Relaxed structures from a DFT study of Si on C's site near the interface of SiO2 on 4H-SiC(1-100)

They can include metastable forms and reference structures, such as a clean host or a free molecule. Learned potentials proposed many of the starting structures, and made any amorphous part.

A periodic cell (C79H4O69Si113, charge +1, net moment 1 μB), relaxed in HSE06:
265
Lattice="12.3112 0 0 0 10.0772 0 -0.1149 0.7693 25.09" pbc="T T T"
Si 7.608 4.918 0.084
Si 4.493 5.278 0.198
C 1.442 7.19 0.223
C 4.54 7.202 0.179
H 3.002 10.047 0.2
Si 1.449 5.297 0.315
C 10.713 7.01 0.316
Si 10.71 5.111 0.37
C 6.043 4.549 1.046
Si 2.989 2.803 1.137
Si 2.989 7.777 1.149
Si 6.044 2.675 1.179
Si 12.271 2.656 1.177
C 9.129 4.509 1.155
C 12.274 4.545 1.185
C 2.999 4.693 1.2
Si 12.261 7.773 1.2
Si 5.98 7.888 1.172
C 3.005 9.643 1.22
C 12.201 9.644 1.213
C 6.099 9.726 1.23
C 9.184 9.72 1.242
Si 9.172 2.674 1.274
Si 9.306 7.877 1.28
C 1.498 2.097 2.045
C 4.496 2.122 2.037
Si 1.466 0.207 2.068
Si 4.524 0.243 2.078
Si 7.627 0.218 2.143
Si 10.724 0.222 2.149
C 7.6 2.097 2.094
C 10.735 2.096 2.108
Si 6.09 5.221 2.873
Si 9.151 5.214 2.922
C 6.112 7.13 2.882
C 12.255 7.11 2.948
C 3.017 7.151 2.931
Si 12.258 5.207 2.962
Si 3.014 5.262 2.965
C 9.189 7.12 2.953
Si 1.485 2.718 3.834
Si 4.537 2.729 3.825
C 4.562 4.618 3.808
C 7.617 4.612 3.808
C 10.7 4.607 3.825
Si 1.483 7.76 3.846
Si 4.556 7.767 3.82
Si 7.637 7.753 3.834
C 1.47 9.647 3.84
C 4.558 9.653 3.836
Si 7.624 2.721 3.854
Si 10.72 2.721 3.865
C 1.484 4.607 3.853
Si 10.735 7.745 3.87
C 7.641 9.635 3.875
C 10.715 9.631 3.882
Si 3.014 0.198 4.73
Si 6.092 0.2 4.736
C 3.013 2.093 4.715
C 6.083 2.094 4.702
C 9.174 2.092 4.729
C 12.257 2.093 4.727
Si 9.18 0.195 4.762
Si 12.258 0.198 4.753
Si 1.481 5.234 5.631
Si 4.566 5.237 5.595
Si 7.635 5.236 5.599
Si 10.713 5.234 5.611
C 1.485 7.129 5.618
C 4.571 7.133 5.589
C 7.647 7.127 5.596
C 10.724 7.123 5.624
Si 3.016 2.714 6.489
Si 6.099 2.713 6.475
Si 9.185 2.714 6.508
Si 12.253 2.716 6.502
C 3.03 4.604 6.499
C 6.097 4.601 6.469
C 9.18 4.603 6.486
C 12.244 4.604 6.504
Si 3.031 7.75 6.502
Si 6.11 7.754 6.488
Si 9.185 7.753 6.507
Si 12.259 7.751 6.522
C 3.019 9.639 6.496
C 6.107 9.64 6.495
C 9.191 9.64 6.519
C 12.258 9.638 6.515
C 4.563 2.084 7.332
C 1.472 2.086 7.367
C 7.64 2.086 7.358
C 10.727 2.095 7.404
Si 1.483 10.27 7.396
Si 4.564 10.267 7.371
Si 7.649 10.271 7.388
Si 10.729 10.274 7.415
Si 6.103 5.23 8.241
C 6.126 7.121 8.247
Si 3.035 5.228 8.29
Si 9.19 5.233 8.271
Si 12.242 5.231 8.292
C 3.042 7.122 8.277
C 9.193 7.126 8.273
C 12.255 7.123 8.296
Si 1.467 2.702 9.138
Si 4.573 2.708 9.088
Si 7.645 2.711 9.129
C 1.472 4.592 9.149
C 7.638 4.598 9.095
C 4.578 9.619 9.129
Si 10.733 2.717 9.196
C 4.59 4.597 9.167
C 10.709 4.609 9.212
Si 1.496 7.747 9.165
Si 4.605 7.735 9.151
Si 7.658 7.752 9.159
Si 10.713 7.753 9.194
C 1.482 9.633 9.166
C 7.664 9.637 9.151
C 10.74 9.641 9.186
C 3.033 2.048 9.912
C 6.091 2.071 9.955
C 9.178 2.081 10.021
Si 3.043 10.229 10.018
Si 6.112 10.266 10
C -0.033 2.1 10.113
Si -0.039 10.274 10.099
Si 9.2 10.277 10.056
Si 7.636 5.235 10.843
Si 1.47 5.236 10.918
C 1.506 7.127 10.934
C 4.655 7.113 10.929
C 7.668 7.134 10.935
Si 4.636 5.22 10.981
Si 10.704 5.258 11.021
C 10.699 7.152 10.993
Si 3.021 2.698 11.611
Si 6.055 2.673 11.709
C 3.022 4.586 11.736
Si 9.197 2.683 11.794
C 6.197 4.546 11.847
C 9.109 4.562 11.777
Si 3.1 7.696 11.775
Si -0.042 7.764 11.81
Si 6.165 7.804 11.833
C 3.063 9.567 11.794
C 6.127 9.677 11.761
C 9.211 9.696 11.842
Si -0.025 2.751 11.932
C -0.055 4.648 11.918
Si 9.163 7.82 11.872
C -0.027 9.627 11.893
C 4.503 2.09 12.578
C 7.591 2.117 12.632
Si 4.581 10.279 12.649
C 1.604 2.049 12.66
C 10.722 2.087 12.716
Si 1.565 10.218 12.703
Si 7.637 10.328 12.676
Si 10.753 10.292 12.801
O 8.686 4.939 13.128
O 3.276 6.922 13.224
O 12.228 7.102 13.305
Si 2.984 5.332 13.442
Si 7.148 4.441 13.505
O 6.379 7.499 13.456
O 8.966 7.559 13.497
Si 0.08 5.507 13.598
H 10.651 2.479 13.74
O 2.117 2.529 13.936
O 7.301 2.832 13.866
Si 3.759 2.776 14.114
H 4.623 9.829 14.053
O 1.558 5.248 14.178
O 1.752 9.705 14.23
O 7.601 9.713 14.187
O 3.998 4.399 14.31
Si 7.653 8.086 14.329
O 10.829 9.831 14.373
O 6.639 5.119 14.838
O 11.39 5.079 14.781
O 4.213 2.069 15.465
Si 1.787 8.979 15.673
O 2.812 7.714 15.768
O 7.672 7.789 15.918
Si 11.206 9.387 15.891
O 0.26 8.508 15.95
Si 11.381 4.645 16.333
O 11.089 3.053 16.377
Si 6.136 5.14 16.365
O 5.115 6.394 16.452
O 9.985 8.624 16.591
O 11.522 0.576 16.828
Si 4.034 7.514 16.827
O 2.311 10.064 16.771
Si 4.235 2.819 16.897
O 5.522 3.762 16.941
O 2.998 3.843 17.07
O 0.488 4.893 17.111
O 10.172 5.393 17.069
O 4.667 9.017 17.061
O 7.467 5.223 17.225
Si 8.544 8.278 17.228
Si 11.748 2.018 17.426
O 0.989 2.39 17.671
Si 3.639 10.131 17.709
Si 1.576 3.895 17.804
O 4.217 1.554 17.911
Si 8.843 5.462 17.975
O 7.82 9.536 17.998
O 3.367 7.094 18.248
O 8.726 7.066 18.325
O 11.088 2.212 18.882
O 8.939 4.275 19.091
O 3.293 9.579 19.197
O 1.864 4.296 19.342
Si 8.141 10.117 19.501
Si 3.507 8.014 19.57
O 9.737 9.77 19.552
O 7.967 1.688 19.742
O 5.002 7.809 20.134
O 12.068 8.253 20.062
Si 8.62 3.152 20.24
Si 11.355 2.188 20.475
Si 10.959 9.361 20.522
O 2.351 7.567 20.582
O 7.22 9.235 20.569
Si 1.261 4.366 20.832
O 11.704 0.667 20.92
O 0.215 3.151 21.008
O 0.498 5.796 20.982
Si 0.805 7.385 20.978
O 9.951 2.724 21.067
Si 6.237 8.035 21.132
O 7.796 4.068 21.325
O 6.982 6.605 21.34
O 10.152 8.707 21.731
O 2.459 4.167 21.943
Si 7.862 5.481 22.117
O 9.327 6.238 22.304
O 0.636 7.955 22.481
O 5.528 8.32 22.581
Si 9.612 7.749 22.835
O 2.924 8.987 23.135
O 8.199 8.328 23.428
Si 2.727 4.526 23.492
O 7.393 5.12 23.64
Si 1.379 8.806 23.617
Si 4.458 8.926 23.618
O 0.732 10.311 23.703
O 4.068 5.448 23.773
O 4.957 10.482 23.768
O 10.453 0.835 23.921
O 1.436 5.432 23.908
O 7.611 0.863 23.96
O 10.691 8.049 24.034
H 10.649 5.455 24.054
Si 11.948 1.039 24.582
Si 6.124 1.131 24.606
Si 9.051 1.218 24.642
O 2.835 3.288 24.581
O 5.916 2.732 24.779
O 12.169 2.654 24.791
O 9.066 2.83 24.849
Si 7.593 7.908 24.876

A periodic cell (C79H4O69Si113), relaxed in HSE06:
265
Lattice="12.3112 0 0 0 10.0772 0 -0.1149 0.7693 25.09" pbc="T T T"
Si 7.612 4.967 0.097
Si 4.491 5.292 0.2
C 1.454 7.197 0.224
C 4.492 7.207 0.181
H 3.001 10.051 0.204
Si 1.451 5.308 0.319
Si 10.723 5.146 0.385
C 10.769 7.034 0.367
C 6.042 4.553 1.046
Si 2.991 2.807 1.142
Si 2.986 7.779 1.141
Si 5.979 7.867 1.106
Si 6.048 2.682 1.17
Si 12.274 2.663 1.181
C 9.135 4.518 1.156
C 12.283 4.545 1.192
C 3 4.694 1.201
Si 9.299 7.836 1.231
Si 12.272 7.77 1.184
C 3.005 9.647 1.225
C 12.212 9.65 1.218
C 6.092 9.724 1.231
C 9.2 9.719 1.248
Si 9.177 2.687 1.268
C 1.502 2.101 2.05
C 4.499 2.125 2.036
Si 1.468 0.211 2.066
Si 4.532 0.243 2.071
Si 7.635 0.208 2.126
Si 10.723 0.22 2.142
C 7.604 2.097 2.088
C 10.74 2.1 2.108
Si 6.091 5.228 2.863
Si 9.153 5.224 2.918
C 6.107 7.133 2.864
C 12.263 7.115 2.949
C 3.016 7.154 2.932
Si 12.262 5.214 2.961
Si 3.016 5.267 2.962
C 9.192 7.123 2.959
Si 1.488 2.721 3.832
Si 4.54 2.732 3.818
Si 7.625 2.722 3.842
C 4.564 4.62 3.808
C 7.618 4.612 3.806
C 10.704 4.609 3.827
Si 7.639 7.749 3.809
Si 1.483 7.761 3.84
Si 4.564 7.766 3.802
C 1.473 9.65 3.843
C 4.559 9.655 3.835
Si 10.723 2.724 3.857
C 1.487 4.609 3.856
Si 10.73 7.743 3.853
C 7.642 9.635 3.869
C 10.719 9.633 3.882
Si 3.017 0.199 4.723
Si 6.096 0.2 4.724
Si 9.181 0.194 4.749
Si 12.258 0.198 4.746
C 3.017 2.095 4.716
C 6.085 2.095 4.699
C 9.176 2.093 4.726
C 12.26 2.095 4.728
Si 1.483 5.238 5.627
Si 4.568 5.24 5.588
Si 7.636 5.239 5.588
Si 10.715 5.238 5.604
C 1.488 7.132 5.62
C 4.572 7.136 5.584
C 7.645 7.13 5.589
C 10.728 7.127 5.622
Si 3.019 2.717 6.482
Si 6.101 2.715 6.466
Si 9.186 2.716 6.498
Si 12.255 2.718 6.496
C 3.032 4.607 6.5
C 6.099 4.603 6.467
C 9.182 4.606 6.484
C 12.246 4.607 6.505
Si 3.035 7.753 6.494
Si 6.113 7.756 6.477
Si 9.185 7.754 6.494
Si 12.259 7.753 6.515
C 3.022 9.641 6.496
C 6.109 9.643 6.492
C 9.192 9.642 6.515
C 12.26 9.64 6.515
C 4.566 2.087 7.331
C 1.474 2.089 7.367
C 7.642 2.089 7.356
C 10.728 2.097 7.402
Si 1.484 10.272 7.389
Si 4.567 10.269 7.363
Si 7.65 10.273 7.378
Si 10.73 10.276 7.406
Si 6.105 5.232 8.234
C 6.128 7.124 8.245
Si 3.037 5.231 8.285
Si 9.191 5.236 8.263
Si 12.243 5.234 8.286
C 3.044 7.125 8.277
C 9.193 7.129 8.269
C 12.257 7.126 8.296
Si 1.469 2.704 9.132
Si 4.575 2.711 9.081
Si 7.646 2.714 9.121
C 1.473 4.594 9.149
C 7.639 4.601 9.094
Si 4.607 7.738 9.145
C 4.58 9.622 9.127
C 7.665 9.64 9.148
Si 10.734 2.72 9.189
C 4.592 4.6 9.166
C 10.709 4.611 9.211
Si 1.497 7.749 9.159
Si 7.659 7.755 9.151
Si 10.714 7.755 9.186
C 1.484 9.636 9.164
C 10.741 9.644 9.183
C 3.035 2.051 9.91
C 6.093 2.074 9.954
C 9.178 2.084 10.018
Si 3.044 10.232 10.012
Si 6.114 10.268 9.994
Si 9.201 10.279 10.05
C -0.032 2.103 10.111
Si -0.038 10.276 10.093
Si 7.637 5.238 10.838
Si 1.471 5.239 10.913
C 1.507 7.129 10.933
C 4.656 7.116 10.928
C 7.669 7.137 10.933
Si 4.638 5.223 10.975
Si 10.704 5.26 11.015
C 10.699 7.154 10.991
Si 3.022 2.701 11.606
Si 6.057 2.677 11.704
C 3.023 4.589 11.735
Si 9.198 2.686 11.788
C 6.198 4.55 11.846
C 9.109 4.565 11.775
Si 3.101 7.698 11.771
Si -0.042 7.766 11.806
Si 6.166 7.807 11.829
C 3.065 9.57 11.792
C 6.128 9.68 11.759
C 9.211 9.699 11.839
Si -0.025 2.754 11.925
C -0.055 4.65 11.918
Si 9.164 7.823 11.867
C -0.027 9.629 11.89
C 4.503 2.093 12.576
C 7.592 2.12 12.629
Si 4.582 10.282 12.644
C 1.605 2.052 12.655
C 10.723 2.09 12.713
Si 1.565 10.221 12.697
Si 7.638 10.331 12.671
Si 10.754 10.294 12.796
O 8.687 4.941 13.128
O 3.277 6.926 13.222
O 12.227 7.103 13.303
Si 2.984 5.336 13.437
Si 7.148 4.444 13.502
O 6.38 7.504 13.455
O 8.967 7.564 13.496
Si 0.08 5.509 13.597
H 10.651 2.481 13.736
O 2.116 2.53 13.933
O 7.303 2.835 13.864
H 4.624 9.834 14.05
Si 3.757 2.779 14.11
O 1.559 5.252 14.176
O 1.75 9.711 14.227
O 7.603 9.719 14.184
O 3.996 4.403 14.308
Si 7.655 8.092 14.328
O 10.828 9.834 14.371
O 6.637 5.12 14.836
O 11.394 5.082 14.785
O 4.209 2.074 15.463
Si 1.786 8.984 15.669
O 2.811 7.72 15.761
O 7.673 7.797 15.917
O 0.259 8.512 15.947
Si 11.205 9.391 15.888
Si 11.379 4.646 16.338
O 11.09 3.054 16.379
Si 6.133 5.145 16.363
O 5.111 6.398 16.448
O 9.984 8.63 16.589
O 11.524 0.58 16.823
Si 4.03 7.518 16.826
O 2.31 10.068 16.766
Si 4.229 2.823 16.896
O 5.517 3.766 16.937
O 2.993 3.846 17.073
O 0.485 4.895 17.118
O 10.165 5.39 17.07
O 4.663 9.021 17.056
O 7.462 5.229 17.224
Si 8.543 8.286 17.231
Si 11.746 2.019 17.432
O 0.988 2.392 17.673
Si 3.635 10.132 17.709
Si 1.573 3.898 17.814
O 4.213 1.557 17.907
Si 8.837 5.463 17.981
O 7.821 9.544 17.999
O 3.354 7.1 18.241
O 8.726 7.069 18.321
O 11.086 2.209 18.885
O 8.928 4.274 19.092
O 3.287 9.58 19.194
O 1.864 4.296 19.349
Si 8.131 10.117 19.513
Si 3.502 8.013 19.572
O 9.728 9.77 19.56
O 7.96 1.693 19.75
O 5.002 7.806 20.11
O 12.047 8.249 20.079
Si 8.609 3.159 20.256
Si 11.349 2.185 20.482
Si 10.937 9.356 20.55
O 2.336 7.569 20.572
O 7.199 9.236 20.562
Si 1.259 4.366 20.844
O 11.694 0.665 20.923
O 0.214 3.148 21.003
O 0.494 5.794 20.983
Si 0.793 7.387 20.992
O 9.948 2.729 21.067
Si 6.224 8.028 21.139
O 7.794 4.077 21.337
O 6.962 6.592 21.322
O 10.122 8.718 21.751
O 2.455 4.166 21.95
Si 7.857 5.498 22.134
O 9.318 6.253 22.299
O 0.635 7.955 22.49
O 5.474 8.309 22.556
Si 9.563 7.769 22.87
O 2.911 9.012 23.123
O 8.107 8.308 23.366
Si 2.727 4.53 23.504
Si 1.377 8.813 23.628
Si 4.441 8.923 23.625
O 7.387 5.144 23.653
O 0.724 10.316 23.7
O 4.068 5.446 23.775
O 4.966 10.473 23.764
O 10.456 0.849 23.922
O 1.435 5.437 23.911
O 7.617 0.868 23.967
O 10.651 8.059 24.046
H 10.661 5.485 24.071
Si 11.948 1.043 24.591
Si 6.127 1.125 24.612
O 2.832 3.288 24.585
Si 9.056 1.218 24.659
O 5.912 2.73 24.774
O 12.177 2.66 24.794
O 9.072 2.835 24.848
Si 7.59 7.958 24.899

A periodic cell (C79H4O69Si113, charge -1, net moment 1 μB), relaxed in HSE06:
265
Lattice="12.3112 0 0 0 10.0772 0 -0.1149 0.7693 25.09" pbc="T T T"
Si 7.593 5.079 0.088
Si 4.495 5.299 0.216
C 1.454 7.199 0.236
C 4.518 7.2 0.215
H 3.006 10.043 0.21
Si 1.444 5.312 0.327
Si 10.706 5.157 0.389
C 10.748 7.04 0.355
C 6.039 4.566 1.048
Si 2.99 2.806 1.15
Si 6.064 7.815 1.132
Si 6.051 2.693 1.162
Si 12.264 2.667 1.183
C 9.115 4.545 1.152
C 12.272 4.55 1.195
C 2.992 4.693 1.209
Si 3.001 7.775 1.153
Si 9.213 7.824 1.157
Si 12.252 7.771 1.178
C 3.005 9.645 1.234
C 6.1 9.704 1.244
C 9.19 9.724 1.246
C 12.206 9.653 1.223
Si 9.162 2.711 1.257
C 4.5 2.124 2.039
Si 1.464 0.21 2.066
Si 4.542 0.231 2.07
Si 7.631 0.209 2.123
Si 10.705 0.222 2.135
C 1.494 2.102 2.054
C 7.6 2.105 2.088
C 10.727 2.109 2.107
Si 6.076 5.243 2.869
Si 9.133 5.242 2.906
C 6.062 7.135 2.935
C 9.169 7.135 2.935
C 12.246 7.118 2.949
C 3 7.155 2.949
Si 12.246 5.219 2.96
Si 3.005 5.27 2.967
Si 1.476 2.724 3.832
Si 4.53 2.732 3.815
Si 7.616 2.729 3.836
C 4.549 4.619 3.819
C 7.606 4.617 3.81
C 10.687 4.617 3.827
Si 7.618 7.748 3.806
Si 10.703 7.747 3.833
Si 1.467 7.763 3.839
Si 4.544 7.766 3.827
C 1.461 9.652 3.848
C 4.545 9.658 3.847
Si 10.709 2.732 3.852
C 1.472 4.612 3.862
C 7.632 9.639 3.874
C 10.707 9.637 3.883
Si 3.006 0.201 4.723
Si 6.086 0.202 4.722
Si 9.169 0.198 4.745
Si 12.244 0.201 4.742
C 3.004 2.097 4.721
C 6.076 2.097 4.703
C 9.165 2.097 4.729
C 12.246 2.099 4.73
Si 1.469 5.241 5.628
Si 4.552 5.245 5.591
Si 7.623 5.245 5.585
Si 10.7 5.244 5.599
C 1.471 7.135 5.628
C 4.546 7.138 5.615
C 7.635 7.135 5.599
C 10.711 7.133 5.619
Si 3.005 2.72 6.481
Si 6.09 2.719 6.462
Si 9.174 2.72 6.495
Si 12.241 2.722 6.494
C 3.017 4.609 6.508
C 6.086 4.606 6.472
C 9.169 4.609 6.488
C 12.231 4.611 6.509
Si 3.015 7.755 6.505
Si 6.098 7.757 6.479
Si 9.172 7.757 6.493
Si 12.242 7.755 6.511
C 3.006 9.644 6.504
C 6.097 9.646 6.497
C 9.181 9.646 6.519
C 12.247 9.644 6.518
C 4.554 2.09 7.334
C 1.46 2.092 7.371
C 7.63 2.092 7.359
C 10.716 2.1 7.406
Si 1.47 10.275 7.389
Si 4.555 10.271 7.362
Si 7.639 10.275 7.377
Si 10.717 10.279 7.405
Si 6.093 5.236 8.233
Si 3.023 5.234 8.287
Si 9.179 5.239 8.261
Si 12.23 5.237 8.285
C 3.026 7.127 8.292
C 6.116 7.127 8.253
C 9.183 7.132 8.274
C 12.243 7.129 8.3
Si 1.456 2.707 9.132
Si 4.564 2.713 9.08
Si 7.635 2.716 9.119
C 7.628 4.604 9.097
Si 4.594 7.74 9.147
C 4.568 9.624 9.131
Si 10.723 2.722 9.188
C 1.459 4.597 9.155
C 4.581 4.603 9.171
C 10.698 4.614 9.215
Si 1.482 7.752 9.164
Si 7.648 7.757 9.152
Si 10.702 7.757 9.187
C 1.471 9.638 9.17
C 7.654 9.642 9.152
C 10.73 9.647 9.188
C 3.023 2.053 9.913
C 6.082 2.076 9.956
C 9.167 2.086 10.021
Si 3.033 10.234 10.012
Si 6.103 10.27 9.994
C -0.043 2.105 10.116
Si 9.191 10.281 10.05
Si 12.262 10.278 10.095
Si 7.628 5.24 10.838
Si 1.459 5.241 10.915
C 1.494 7.131 10.942
C 4.646 7.118 10.934
C 7.66 7.139 10.938
Si 4.627 5.225 10.975
Si 10.694 5.262 11.015
C 10.689 7.156 10.995
Si 3.011 2.703 11.605
Si 6.047 2.679 11.702
C 3.012 4.591 11.738
Si 9.188 2.688 11.787
C 6.189 4.551 11.848
C 9.1 4.567 11.776
Si 3.09 7.7 11.773
Si -0.053 7.767 11.812
Si 6.157 7.809 11.832
C 3.055 9.573 11.794
C 6.119 9.682 11.762
C 9.203 9.701 11.844
Si -0.035 2.755 11.927
C 12.245 4.652 11.923
Si 9.155 7.824 11.869
C -0.035 9.631 11.898
C 4.494 2.096 12.576
C 7.582 2.122 12.63
Si 4.573 10.284 12.644
C 1.596 2.054 12.659
C 10.712 2.091 12.717
Si 1.559 10.223 12.702
Si 7.629 10.332 12.672
Si 10.746 10.296 12.8
O 8.681 4.941 13.13
O 3.266 6.928 13.225
O 12.212 7.104 13.311
Si 2.975 5.338 13.438
Si 7.141 4.444 13.499
O 6.374 7.509 13.461
O 8.961 7.567 13.499
Si 0.07 5.509 13.601
H 10.642 2.484 13.739
O 2.109 2.534 13.937
O 7.295 2.836 13.866
Si 3.751 2.783 14.109
H 4.616 9.839 14.05
O 1.551 5.255 14.179
O 1.756 9.72 14.235
O 7.597 9.722 14.188
O 3.988 4.406 14.31
Si 7.652 8.095 14.332
O 10.831 9.839 14.378
O 6.637 5.121 14.835
O 11.392 5.079 14.796
O 4.211 2.076 15.459
Si 1.8 8.986 15.674
O 2.824 7.721 15.76
O 7.68 7.798 15.921
O 0.273 8.512 15.946
Si 11.215 9.384 15.891
Si 11.386 4.635 16.347
O 11.103 3.041 16.38
Si 6.144 5.143 16.366
O 5.124 6.398 16.447
O 10.005 8.6 16.582
O 11.526 0.57 16.835
Si 4.045 7.519 16.824
O 2.324 10.061 16.779
Si 4.237 2.821 16.894
O 5.525 3.765 16.935
O 4.681 9.023 17.041
O 3.001 3.843 17.071
O 0.494 4.884 17.123
O 10.176 5.371 17.088
O 7.478 5.219 17.219
Si 8.563 8.274 17.233
Si 11.757 2.01 17.44
O 1.002 2.381 17.668
Si 3.657 10.126 17.715
Si 1.584 3.888 17.82
O 4.228 1.555 17.903
Si 8.844 5.448 17.997
O 7.87 9.543 17.999
O 3.373 7.105 18.239
O 8.737 7.057 18.322
O 11.106 2.213 18.892
O 8.926 4.262 19.105
O 3.335 9.572 19.201
O 1.884 4.281 19.352
Si 8.182 10.098 19.524
Si 3.573 8.003 19.578
O 9.783 9.761 19.568
O 7.993 1.673 19.752
O 12.194 8.307 20.017
O 5.09 7.792 20.05
Si 8.616 3.143 20.276
Si 11.367 2.191 20.494
Si 11.025 9.342 20.524
O 2.433 7.551 20.602
O 7.251 9.211 20.552
Si 1.277 4.382 20.849
O 11.727 0.674 20.929
O 0.219 3.174 21.004
O 0.536 5.824 20.954
Si 0.872 7.413 20.982
O 9.964 2.725 21.075
Si 6.275 8.003 21.143
O 6.975 6.546 21.309
O 7.785 4.038 21.352
O 10.284 8.568 21.678
O 2.463 4.176 21.958
Si 7.868 5.466 22.154
O 9.355 6.173 22.269
O 0.688 7.973 22.475
O 5.444 8.301 22.502
Si 9.609 7.706 22.812
O 8.143 8.291 23.149
O 2.944 9.013 23.167
Si 2.728 4.538 23.519
Si 1.405 8.817 23.645
O 7.396 5.137 23.671
Si 4.489 8.907 23.654
O 0.734 10.316 23.709
O 4.064 5.453 23.787
O 4.984 10.47 23.755
O 10.462 0.847 23.921
O 7.632 0.905 23.939
O 1.429 5.438 23.916
O 10.654 8.03 24.023
H 10.655 5.47 24.083
Si 11.95 1.041 24.596
Si 6.145 1.099 24.623
O 2.827 3.29 24.591
Si 9.058 1.226 24.66
Si 7.542 8.063 24.721
O 5.91 2.709 24.786
O 12.178 2.66 24.797
O 9.088 2.845 24.845
